Simulation summary

At the r²SCAN+rVV10 level, W3MoSeTe7 (P3m1) shows a calculated widest band gap in the vicinity of the Fermi level of 0.649 eV and a calculated energy of the lowest unoccupied state relative to the highest occupied state of 0.649 eV.